PET-OMat-S (machine-learned potential) run on S2Se2Sn3Te2, freestanding sheet (remark: doubtful: the cell and its end members may not have kept one structure) finished: mixing enthalpy ΔH_mix with respect to Sn3S2Se4 and Sn3S2Te4 in the same 2D structure = -6.478 meV atom⁻¹